{"compound": "rhombohedral BiRbTe2", "space_group": "R-3m, no. 166", "method": "r2SCAN+rVV10", "B0 [GPa]": 30}
{"compound": "Ruddlesden–Popper Ba3O7Zr2", "method": "an optimally tuned hybrid (PBE-based)", "tuned short-range exact-exchange mixing parameter [%]": 23.8, "Wannier function spread (tuning orbital) [Å²]": 1.54}
{"compound": "monoclinic GdMo4O16Rb5", "space_group": "P2/m, no. 10", "method": "r2SCAN+U", "volume [Å³/atom]": 18.0}
{"compound": "(10-10) hexagonal Ga2NiZr6 surface", "space_group": "P-62m, no. 189", "method": "r2SCAN", "surface energy per unit area [J/m²]": 1.88}
{"compound": "orthorhombic TaTe3", "space_group": "Cmcm, no. 63", "method": "r2SCAN+rVV10", "net transport spin polarization along the majority-spin direction [%]": 0.00, "rms Fermi velocity [10⁵ m/s]": 4.90, "minimum plasma frequency over all directions [eV]": 1.42, "resistivity–MFP product [10⁻¹⁶ Ω m²]": 25.0, "resistivity times electron mean free path along the axis where the product is smallest [10⁻¹⁶ Ω m²]": 12.9, "resistivity scaling figure of merit ρ0 × λ (worst axis) [10⁻¹⁶ Ω m²]": 110.3}
{"compound": "rhombohedral aluminum monoselenide (AlSe)", "space_group": "R3m, no. 160", "system": "temperature: 300, mass of: Al, mass: 69.7", "method": "Boltzmann equation in r2SCAN+D4, with Al's mass set to 69.7", "orientation-averaged phonon thermal conductivity at 300 K from the Boltzmann transport equation using r²SCAN and a modified mass for one element [W/(m K)]": 18.87, "lattice thermal conductivity along the most conductive direction at 300 K (BTE, r2SCAN, atomic mass of one element changed) [W/(m K)]": 27.53, "r2SCAN BTE phonon thermal conductivity κph in the direction of poorest heat conduction at 300 K, with one element assigned a different mass [W/(m K)]": 1.55, "lattice thermal conductivity anisotropy κ_max/κ_min at 300 K with one element's mass changed (BTE, r2SCAN)": 17.80, "direction-averaged κL at 300 K without isotope scattering (r2SCAN phonon BTE, modified atomic mass for one element) [W/(m K)]": 19.65, "mean phonon Γ/ω at 300 K (r2SCAN BTE, atomic mass of one species altered) [%]": 0.66}
{"compound": "cubic Mg3O4Zn", "space_group": "Pm-3m, no. 221", "method": "MPB, on r2SCAN with the gap of HSE06", "minimum wavelength for anomalous GVD in a waveguide [nm]": 610}
{"compound": "tetragonal Hf2NbTc3", "space_group": "P4/mmm, no. 123", "method": "r2SCAN+rVV10", "B0 [GPa]": 217}
{"compound": "chalcopyrite cadmium tin arsenide", "space_group": "I-42d, no. 122", "method": "r2SCAN+rVV10", "remark": "without scattering by electrons", "lattice contribution to the thermal conductivity along a at 300 K (Boltzmann transport, r2SCAN functional) [W/(m K)]": 7.97, "lattice contribution to the thermal conductivity along b at 300 K (Boltzmann transport, r2SCAN meta-GGA) [W/(m K)]": 7.97, "lattice contribution to the c-axis thermal conductivity at 300 K from Boltzmann transport theory at the r2SCAN level [W/(m K)]": 7.98, "lattice contribution to the thermal conductivity at 300 K (directional average, single isotope per element, r2SCAN + BTE) [W/(m K)]": 8.07, "r2SCAN Boltzmann-transport lattice thermal conductivity κl along the best-conducting direction at 300 K [W/(m K)]": 7.98, "lab value": "thermal conductivity = 4 W/(m K) (298 K)"}
{"compound": "monoclinic Cs3Nb2S11", "space_group": "P2_1/c, no. 14", "method": "HSE06", "computed direct band gap [eV]": 2.41}
{"compound": "tetragonal Cu2MgSnTe4", "space_group": "I-42m, no. 121", "method": "HSE06", "computed VBM–CBM gap [eV]": 0.99}
{"compound": "(11-1) monoclinic Ba3Ge2N2 surface", "space_group": "P2_1/m, no. 11", "method": "r2SCAN+rVV10", "surface energy per unit area [J/m²]": 0.75}
{"compound": "tetragonal Cu2HgNd2", "space_group": "P4/mbm, no. 127", "method": "rev-vdW-DF2", "volume [Å³/atom]": 22.3}
{"compound": "trigonal N3ScY2", "space_group": "P-3m1, no. 164", "system": "temperature: 300, bands: hse06, carriers: electrons, doping: 19", "method": "AMSET (r2SCAN's bands fitted to HSE06's, without spin-orbit coupling)", "μe (AMSET, 300 K) [cm² V⁻¹ s⁻¹]": 554, "AMSET electron mobility along the second-best axis at 300 K [cm² V⁻¹ s⁻¹]": 550, "Fröhlich scattering fraction for electrons in the impurity-free crystal at 300 K [%]": 96, "polar optical phonon scattering rate of electrons in the pure crystal at 300 K [per ps]": 12.2, "electron mobility at n = 10¹⁹ cm⁻³ and 300 K (AMSET) [cm² V⁻¹ s⁻¹]": 641, "electrical conductivity at an electron concentration of 10¹⁹ cm⁻³ and 300 K (AMSET) [S/cm]": 1028}
{"compound": "InGaS3", "space_group": "Cmc21", "method": "HSE06, on the structure from r2SCAN+rVV10, of the electrons alone, at long wavelengths", "HSE06 refractive index": 2.389, "HSE06-calculated refractive-index anisotropy Δn": 0.283}
{"compound": "(001) orthorhombic Ge2RhY surface", "space_group": "Cmcm, no. 63", "method": "r2SCAN", "surface energy per unit area [J/m²]": 1.05}
{"compound": "Pb2P3O10", "space_group": "Cm", "method": "G₀W₀@r2SCAN", "band narrowing at EF from r2SCAN to G0W0 [%]": -7, "occupied quasiparticle bandwidth from one-shot GW on r2SCAN [eV]": 9.03, "Z(EF) from r2SCAN-based G0W0": 0.481}
{"compound": "Co3Cr4(PO4)6", "space_group": "P-1", "method": "r2SCAN+rVV10", "shear modulus of elasticity [GPa]": 73, "Young modulus [GPa]": 189}
{"compound": "tetragonal MgRh2Sc3", "space_group": "P4/mmm, no. 123", "method": "r2SCAN", "D_calc [g/cc]": 5.36, "signed distance to the hull of all other phases (positive above) [meV atom⁻¹]": 4, "cohesive energy (E_coh) [eV atom⁻¹]": 4.84, "Fermi-level density of states [per eV per atom]": 0.50}
{"compound": "majindeite (Mg2Mo3O8)", "method": "r2SCAN's bands fitted to HSE06's (with spin-orbit coupling)", "HSE06 band gap of the underlying bands, including spin–orbit coupling [eV]": 2.97}
{"compound": "orthorhombic strontium metavanadate (SrV2O6)", "space_group": "Pnma, no. 62", "method": "Meep, on r2SCAN+U with the gap of HSE06", "extinction ratio of the wire-grid polariser at a wavelength of 365 nm [dB]": 0.1, "optical transmission through the wire-grid polarizer (WGP) at 365 nm [%]": 96}
{"compound": "(230) orthorhombic Ga2GeN4Zn surface", "space_group": "Pmn2_1, no. 31", "method": "r2SCAN+rVV10", "surface energy per unit area [J/m²]": 2.04}
{"compound": "monoclinic Ag2Mg2O6Te", "space_group": "C2/m, no. 12", "method": "r2SCAN+rVV10", "total magnetic moment per atom [μB/atom]": 0.00}
{"compound": "(210) monoclinic Ir3NiSi2 surface", "space_group": "P2_1/m, no. 11", "system": "spin-restricted", "method": "r2SCAN", "E_vac − EF [eV]": 5.10}